Calculated properties

Compound, System, Functional, Remark, "Core-level Rh 3d5/2 binding energy (from the Fermi level, calibrated to one measured line) [eV]", Core-level Rh 3d5/2 binding-energy shift (relative to the substrate's own line) [eV]
Rh(111) (clean surface), "surface Rh atom (bonded to H and 9 Rh, and to P of the adsorbate; 0.1 Å above the adsorbate-free surface's top heavy atom; one of 2 alike) beside reacted PH3 (split into HP (on Rh) and 2 × H (on Rh)), coverage 1.01 per nm²", PBEsol ΔSCF on r2SCAN+rVV10 geometries, "its lab check passed, but had no case like this; other products may be lower", 307.11, -0.11